First-principles data

GGA-PBEsol predicts that a GaCdSbTe(11-20) slab [R3m] (6.6-Å-thick slab) has a surface energy per unit area of 0.40 J/m2.
HSE predicts that Pb12Mg3Te2S10Se3 [Cm] (close dopant pair) has a lattice parameter a of 7.307 angstrom, a b-axis length of 12.65 angstrom, a unit-cell parameter c of 17.44 angstrom and a shortest Te–Te distance of 4.217 angstrom.
GGA-PBEsol predicts that the Sr_La defect in InNi2La [P63/mmc] (1 of 8 replaced) has a density of states within about 0.4 eV of the Fermi energy of 0.695 states/eV per atom.
MS-B86bl predicts that a PdBaSi(0 0 1) slab [P213] (13.3-Å-thick slab) (remark: doubtful: it includes the strain energy of another functional's geometry) has a surface energy per unit area of 0.86 J/m2.